Computed values

compound; space group; system; method; largest single-site spin moment (m_max) [μB]
(010)-oriented orthorhombic Na2MnCl4 surface; Pbam; t_film = 18.1 Å; PBE; 4.334
(010)-oriented orthorhombic FeCoNi surface; Imm2; t_film = 3.5 Å; LDA; 2.608
CrBr2Cl; -; sheet; PBE; 2.724
NiP2SnSe6; C2; sheet, 2 layers; PBEsol; 1.010